Within r2SCAN+rVV10, the (011) surface of K2TeBr2Cl4 in P21/c is found to have a surface energy per unit area of 0.16 J/m2.
AlB2-type zirconium diboride was studied in r2SCAN meta-GGA, where its crystal density equals 6.07 g/cm3, its energy relative to competing phases equals -279 meV atom⁻¹, its cohesive energy of the solid equals 7.07 eV/atom and its density of states at the Fermi level equals 0.09 per eV per atom. In experiments on it, the density is 6 g/cm³ and the cohesive energy is 484.15 kcal/mol (derived from the formation enthalpy).